Sn2HfS5Se (space group Cm) was studied in PET-OMAD-S+D3(BJ) (machine-learned potential), where its V/N equals 21.5 Å3/atom. V_Ge^0 (next to 1 Ge and 3 Sn) in Sn2SiGe3 (space group P3m1) (24-atom supercell, elemental reference states) was studied in DFT (PBEsol), where its energy of formation equals 1.59 eV.